[PET-OMAD-S (machine-learned potential)] Mo2RuAl (P4mm) (remark: without LO-TO splitting): ω_max(Γ) = 335 cm^-1
[r²SCAN] epsilon-tricobalt nitride, +0.75% uniaxial deformation along [0001]: electronic DOS in a window of about ±0.2 eV centered on the Fermi energy = 0.942 states/eV per atom, near-EF spin polarization = -70.27 %, maximum local spin moment = 1.315 μ_B, energy relative to the unstrained structure = 0.340 meV per atom, uniaxial stress σ (positive in tension) = 1.427 GPa
[r²SCAN] ordered Rh2NiAl0.5In2.5 (I4/mmm): ρ = 10.08 g/cm^3, average nearest-neighbour interatomic distance = 2.689 Å, a-axis lattice constant = 4.380 Å, cell length c = 19.41 Å, average of the 14 shortest interatomic distances from the Rh site = 2.905 Å
[PBEsol] BaPbTi3O8 (Cm): S-wave velocity of the polycrystalline material = 2.651 km s⁻¹, θD from elastic constants = 365.5 K